DFT results

DFT-r2SCAN run on MoN2 [P-6m2], (0001) surface finished: surface energy = 2.05 J/m²
r2SCAN+rVV10 run on Y2Co2Se5 [No. 12] finished: energy of formation = -1.27 eV per atom
DFT-HSE06 run on Ba2ThGeO6 [Fm-3m] finished: calculated least direct gap = 5.97 eV
DFT-r2SCAN run on L12 FeNi3 [No. 221] finished: calculated band gap = 0.00 eV
r2SCAN+U run on Mg2Fe3SbO9 [P63/mcm] finished: largest atomic moment = 3.77 μB, magnetisation = 0.00 T, lead of parallel spins over the best other order = -240 meV per magnetic atom
r2SCAN+rVV10 run on CsRb2AuPb3Sn [No. 31] finished: shear modulus = 8 GPa, Young's modulus = 21 GPa
DFT-HSE06 run on RbLiAg2Cl4 [I222] finished: calculated band gap = 2.91 eV
r2SCAN with spin-orbit coupling in second variation run on Fe2Pd3 [No. 63] finished: orbital moment of the most magnetic atom in r2SCAN = 0.053 μB
DFT-r2SCAN run on Ba2RuO6 [No. 8] finished: net moment = 0.34 μB per atom
r2SCAN+DMFT at 600 K, paramagnetic run on Li4Ni3Pd3Nb2O16 [No. 12], double counting: following, bands: r2scan, kelvin: 600 finished: gap of the paramagnet by DMFT = 1.6 eV, paramagnet's largest lasting local moment along one axis by DMFT = 1.86 μB, largest instantaneous local moment along one axis by DMFT = 1.90 μB
DFT-r2SCAN run on Mn3CoH [No. 123] finished: largest atomic moment = 3.29 μB, magnetisation = 1.15 T, size of the spin polarisation at Fermi level = 17 %, lead of parallel spins over the best other order = -128 meV per magnetic atom
DFT-r2SCAN run on MgHfF6 [Fm-3m], (100) surface (remark: may be polar) finished: surface energy = 2.06 J/m²